Calculations on the band of the twist of SiH2 bonded to Ge and Si (mixed with the wag of SiH2 bonded to Ge and Si; one mode per cell) at the reacting site after the step Si2H6(g) → Si2H5* + H* (at the two atoms of one dimer (bare Si and bare Ge)) on clean, 2×1-reconstructed (001) face of silicon (computational cell 2.4 nm² in area) with r²SCAN+rVV10 (remark: not checked against measurements; this method's intensities are noisy on Si and Ge, and weak ones by twofold or more; the product may have lower forms) yield a per-cell infrared absorption intensity for light polarized normal to the surface of 0.8 km/mol.